formula	space group	method	r2SCAN gap with the coupling [eV]
V2ScCs3O8	P-3m1, trigonal	r2SCAN + spin-orbit coupling	3.53
TaFeAs	F-43m	r2SCAN + spin-orbit coupling	1.13
C8H16CuIN4S2	C2/c, monoclinic	r2SCAN + spin-orbit coupling	3.25
Ac2CN3Cl	Cmmm, orthorhombic	r2SCAN + spin-orbit coupling	1.96
Bi3Se5O14F	P2_1, monoclinic	r2SCAN + spin-orbit coupling	3.43
ZrRb2S3	Cmcm, orthorhombic	r2SCAN + spin-orbit coupling	2.06
AgYLa2S5	Cmc2_1, orthorhombic	r2SCAN + spin-orbit coupling	0.53
Cs5CuPoO2	P4/mmm	r2SCAN + spin-orbit coupling	0.80